Within DFT-r2SCAN, Mg on Si's site next to interstitial H in beta-Si3N4 (P63/m) (net spin 1 μB at charge 0 and 0 μB at charge -1, in a metastable form at charge -1) (remark: such values missed their lab check) is found to have an accepting-mode phonon energy ħΩ for charge state 0, along the 0/-1 configuration coordinate of 57 meV, a Franck–Condon shift dFC in charge state -1, from the geometry of charge state 0 of 0.72 eV, a dimensionless Huang–Rhys coupling constant S for the defect relaxing in charge state -1 from its charge 0 geometry of 8.4, an accepting-mode phonon energy ħΩ for charge state -1, along the 0/-1 configuration coordinate of 75 meV and a 0 K emission peak width (FWHM) for capture of a CBM electron by the 0 charge state of 0.63 eV.
Within DD-PBE0 on HSE06 geometries, Mg on Hf's site next to Zr on Hf's site in monoclinic HfO2 (P21/c) (charge -1, spin 1/2, about C1 symmetry, nucleus: O with 3 Hf at 2.04 to 2.18 Å, 2.71 Å from the atom with the most spin) (remark: this charge is never the stable one) is found to have a ¹⁷O hyperfine coupling (Axx + Ayy + Azz)/3 of -10.2 MHz, an anisotropic ¹⁷O hyperfine coupling constant b (A∥ = a + 2b) of -8.59 MHz and a spin-up minus spin-down electron count in the atom's Voronoi cell of 0.048 electrons.
Within DD-PBE0 on HSE06 geometries, the (N_O + Hf_Si) complex in quartz (SiO2) (P3221, #154) (charge +1, spin 1, about C1 symmetry, nucleus: O with 1 Si at 1.61 Å and 1 Hf at 1.91 Å, 2.78 Å from the atom with the most spin) is found to have a ¹⁷O hyperfine coupling (Axx + Ayy + Azz)/3 of -4.69 MHz, an anisotropic ¹⁷O hyperfine coupling constant b (A∥ = a + 2b) of -1.59 MHz, a CQ(¹⁷O) of -2.73 MHz and a spin-up minus spin-down electron count in the atom's Voronoi cell of 0.017 electrons.
The band of the O-H stretch of weakly hydrogen-bonded OH bonded to two Al (the lower in wavenumber of 2 such; one mode per cell) at the reacting site before the step O-SiMe3* + AlMe3 → O-AlMe2* + SiMe4 (earlier: SiMe3(NMe2) binds at O-H and loses NMe2 as HNMe2) on OH-terminated α-Al2O3(0001) with 15.3 bridging OH nm⁻² (in-plane cell area of 1.4 nm²) was studied in r2SCAN+rVV10 (remark: such values missed their lab check in r2SCAN+rVV10), where its band position (harmonic approximation) equals 3853 cm-1 and its vibrational wavenumber in the harmonic approximation with hydrogen exchanged for deuterium equals 2803 cm-1.
Within HSE06 on r2SCAN geometries, an O atom (bonded to 2 In and 2 Ga; 2.77 Å from the defect) at interstitial H (charge -1; as a hydroxyl; nearest metals Zn at 2.5 Å, In at 2.6 Å, In at 2.7 Å, In at 2.7 Å and In at 2.7 Å) in a-InGaZnO4 (cooling rate 3 K/ps) (remark: such values missed their lab check; a learned potential made the glass; metals trap two of the electrons, and in HSE06 such forms are almost never as stable as charge +1; includes a lasting rearrangement of the glass) is found to have a ¹⁷O quadrupole coupling constant (C_Q) of -1.67 MHz.
The reaction HF(g) → HF(surface, split or whole) on 4H-SiC(11-20) dosed from the pristine state to 3.7 adsorbed HF per nm² (surface area of 1.07 nm² per cell) was studied in r2SCAN+rVV10 (remark: this method missed its lab check on metals), where its ΔEr averaged over coverage from 0 to this value equals -4.11 eV and its average ΔE of reaction over the coverage range from 0.9 per nm² to the present coverage equals -4.16 eV.
The (Y_Zr + Y_Zr) complex in ordered Hf0.5Zr0.5O2 (Pc, #7) (polar orthorhombic phase, Hf and Zr in alternate (001) planes, charge 0, atom: Y with 8 O at 2.16 to 3.05 Å, part of the defect) was studied in r2SCAN ΔSCF (remark: such values missed their lab check, which had only other elements), where its ΔEB(Y 3d) relative to Y_Hf (q = -1) equals 0.13 eV, its initial-state contribution to the Y 3d core-level shift relative to substitutional Y on the Hf site in charge state -1 equals 0.11 eV and its Y 3d XPS shift due to final-state effects (referenced to yttrium substituting for hafnium in the -1 charge state) equals 0.02 eV.
Within DFT-HSE06, B on Al's site next to Mg on Al's site in wurtzite AlN (P63mc) (charge +1, spin 1, about Cs symmetry, nucleus: Al with 4 N at 1.87 to 1.91 Å, 5.88 Å from the atom with the most spin, mean of 2 alike) (remark: the isotropic part lacks core polarization) is found to have a principal ²⁷Al hyperfine coupling of smallest magnitude of -11.7 MHz, an aluminum-27 A-tensor principal value ranked second by magnitude of -12.9 MHz and a principal ²⁷Al hyperfine coupling of largest magnitude of -13.3 MHz.
Within transition-state theory on rev-vdW-DF2//r2SCAN+rVV10, the reaction SiCl3* → SiCl2* + Cl* (further dissociation; following Si2Cl6 → SiCl3* + SiCl3*; the grafted Si is bonded to one Si of the surface; SiCl3 = trichlorosilyl) on adsorbate-free Si(100) reconstructed p(2×2) with buckled dimers (A = 1.18 nm² per surface cell) (remark: not checked against measurements; the path was followed in a higher electronic state) is found to have a log k (base 10, s⁻¹), 100 °C of 3.8, a log k (base 10, s⁻¹), 200 °C of 5.8, a log k (base 10, s⁻¹), 300 °C of 7.1 and a log k (base 10, s⁻¹), 400 °C of 8.1.
antipolar o-HfO2 (Pbca) with 6.25% of cation sites occupied by Sc and 3.12% by W (cell and ions relaxed to zero stress, single Hf29Sc2WO64 SQS cell) was studied in DFT-r2SCAN (remark: not checked against measurements), where its energy relative to the polar orthorhombic Pca2_1 phase equals -13.4 meV per formula unit.
Within DFT-r2SCAN, an O atom (bonded to 1 Ga and 2 Zn; 3.53 Å from the defect) at an O vacancy with one H 2.5 Å away (charge -1; as H on metal; the missing O was bonded to 1 Ga and 3 Zn; the metals nearest to the vacant site are Ga at 1.6 Å, Zn at 1.6 Å, Zn at 1.7 Å, Zn at 2.5 Å and Ga at 3.2 Å) in amorphous Ga-Zn oxide (Ga:Zn = 1:5) (remark: such values missed their lab check; a learned potential made the glass; metals trap two of the electrons, and in HSE06 such forms are almost never as stable as charge +1) is found to have a ¹⁷O quadrupole coupling constant (C_Q) of 3.69 MHz and an electric-field-gradient (EFG) asymmetry η of 0.38.